DFT results

A Ti atom (bonded to 1 H at 1.96 Å, 2 C at 2.07 Å and 2 Al at 2.86 to 2.99 Å; bonded to the added H; 2.2 Å into the electrode from the electrode's other outer plane) at interstitial H (4.0 Å into the electrode from the electrode's outer plane) in a stack of a-HfO$_{2}$ between two Ti$_{3}$AlC(001) contacts was studied in r2SCAN ΔSCF (remark: atoms' shifts narrowly missed their lab check; one small model of the interface; the stack's own moments are left out), where its Ti 2p3/2 core-electron binding energy (CEBE) from the Fermi level, with one-line calibration to experiment equals 454.15 eV and its Ti 2p XPS chemical shift from the mean line of the electrode interior in the defect-free stack equals -0.08 eV.
An oxygen divacancy (V$_{O}$–V$_{O}$) in HfZrO$_{4}$ (hafnium zirconium oxide) (Pc) (first O site with 2 Hf and 2 Zr neighbours (average 2.19 Å), second O site with 2 Hf and 2 Zr neighbours (average 2.19 Å), total moment 1 μB in the -1 charge state and 0 μB in the -2 state, -2 state in a metastable structure) was studied in hybrid DFT (HSE06) (remark: one charge is never the lowest (negative U); such barriers missed their lab check, and real ones can be far lower), where its classical electron capture barrier at charge -1 from the configuration coordinate diagram equals 0.01 eV and its activation barrier for capture of an electron at charge -1, Marcus model equals 0.02 eV.
The reaction O(surface) + 2 HCl(g) → 2 Cl(surface) + H2O(g) on siloxane-bridged (0001) surface of α-quartz SiO$_{2}$, initially bare, after substitution of 2 Cl for each of 4.9 O atoms per nm² (surface unit cell of 1.44 nm²) was studied in RPBE//r2SCAN+rVV10 (remark: not checked against measurements; a rebuilt layer, which a real surface needn't reach), where its mean energy of reaction for building up this coverage from zero equals -0.12 eV and its incremental reaction energy, averaged from 3.5 per nm² up to this coverage equals 0.35 eV.
Within RPBE, B diffusion along the coincidence interface of Ru(0001) with Si-terminated 3C-SiC(111) (commensurate 4:3 interface supercell, rotated 30°, SiC strained 1.4%/1.4%) (remark: the same calculation in r2SCAN missed its lab check; an idealized interface) is found to have a diffusion activation energy along [2$\bar{1}$$\bar{1}$0], including any defect formation of 1.98 eV, a diffusion activation energy along [01$\bar{1}$0], including any defect formation of 1.98 eV, an activation energy difference relative to bulk diffusion, along the easiest direction of 0.32 eV and an E$_{a}$,gb(min) − E$_{a}$,bulk + ΔE$_{seg}$ of -0.98 eV.